{"formula": "amorphous Ru36Ta24C40 (a-Ru36Ta24C40)", "case": "generated by melt quenching", "xc": "GGA-PBEsol", "remark": "some light atoms bonded to each other; a learned potential made the glass", "minimum Ta–Ta nearest-neighbour separation [angstrom]": 2.79, "smallest distance between tantalum and ruthenium atoms [angstrom]": 2.44, "smallest distance between tantalum and carbon atoms [angstrom]": 2.05, "minimum Ru–Ru nearest-neighbour separation [angstrom]": 2.53, "smallest distance between ruthenium and carbon atoms [angstrom]": 1.91, "minimum C–C nearest-neighbour separation [angstrom]": 1.38}